Simulation summary

Pt2Se3Te (P2/m), Br_{Te}, on 1 of 4 sublattice sites | rev-vdW-DF2 (remark: doubtful: it includes the strain energy of another functional's geometry) | energy of substitution: 0.14 eV
orthorhombic lanthanum yttrium oxide, (100) surface plane, film thickness 9.1 Å | r²SCAN | electron affinity χ: 1.84 eV
WMo4Se10 (Cm) | PET-OMat-S+D3(BJ) (machine-learned potential) | formation enthalpy: -0.66 eV atom⁻¹
MgIrZn2O6 (R3) | r²SCAN | density of states N(E) averaged over approximately EF ± 0.4 eV: 0.546 states/eV per atom
Zn2Si2P3As (C2) | HSE06 | computed widest DOS gap near the Fermi level EF: 1.917 eV | computed HOMO-LUMO gap: 1.917 eV
Ga4N3P (R3m), (11-20) surface plane, film thickness 5.0 Å | HSE06 | electron affinity χ: 3.95 eV
Zr3Rh2NiGa3 (P-62m) | r²SCAN | a-axis lattice constant: 7.152 Å | c: 3.343 Å | density: 8.379 g/cm3 | average distance from each atom to its closest neighbor: 2.623 Å | minimum distance between any two atoms: 2.482 Å
InGa4As4Sb (Imm2), (100) surface plane, film thickness 8.3 Å | N12 | electron affinity χ: 3.69 eV
Co8Pt (I4/mmm), Va_{Co}⁰ (next to 10 Co and 2 Pt), 27-site supercell | HSEsol (remark: doubtful: the cells may be in different spin or electronic states, so their differences needn't come from the stated change) | density of states N(E) averaged over approximately EF ± 0.4 eV: 0.329 states/eV per atom | spin polarization near EF: -41.32 % | M_tot per cell: 46.22 Bohr magnetons | maximum site-projected spin moment: 2.210 Bohr magnetons
ZrCoC (P-62m), (10-10) surface plane, film thickness 15.4 Å | HSE12s | net spin moment: 0.48 μ_B/atom
SbFeO2F2 (C2/c) | vdW-DF2 | computed widest DOS gap near the Fermi level EF: 0.431 eV | computed HOMO-LUMO gap: 0.431 eV
In4AlP3As2 (Cm), Ge_{As}, on 1 of 6 sublattice sites | r²SCAN | a-axis lattice constant: 7.219 Å | b-axis length: 20.89 Å | c: 4.150 Å | average nearest-neighbor distance at the 4-coordinate dopant site: 2.558 Å | volumetric strain based on volume per atom: 0.164 %